Simulation summary

At the DFT-r2SCAN level, the (001) surface of Sr12PbBi5PtSc5O36 (P1) shows an E_surf of 1.15 J/m².
At the DFT-PBEsol level, the (110) surface of A15 V3Sb (Pm-3n) shows an E_surf of 2.44 J/m².
According to DFT-r2SCAN, the (101) face of triclinic Tl2Mg12Zn12Te13Se13 (No. 1) (remark: may be polar) has an E_surf of 0.49 J/m².
According to DFT-PBEsol, the (010) face of orthorhombic ZrCd (No. 63) has an E_surf of 0.85 J/m².
According to r²SCAN+rVV10, the (001) surface of BeTe (P42/mnm) has an E_surf of 0.49 J/m².
According to DFT-PBEsol, the (151) face of orthorhombic ZrGeSi (No. 63) has an E_surf of 1.59 J/m².
According to DFT-r2SCAN, the (31-1) surface of Hf2ZrO (Cc) has an E_surf of 2.03 J/m².
According to DFT-r2SCAN, the (111) face of cubic Pd6In2B (No. 225) has an E_surf of 1.28 J/m².
According to DFT-r2SCAN, the (20-21) face of trigonal Pt8GeB3 (No. 164) has an E_surf of 1.16 J/m².
According to DFT-r2SCAN, the (141) face of orthorhombic Nb3Co3CuInSn2 (No. 44) (non-spin-polarized) (remark: may be polar) has an E_surf of 2.23 J/m².
At the r²SCAN+rVV10 level, the (170) face of orthorhombic MgNiGa2 (No. 63) (non-spin-polarized) shows an E_surf of 1.31 J/m².
According to DFT-r2SCAN, the (110) face of tetragonal Sm5NiBi2 (No. 140) has an E_surf of 0.82 J/m².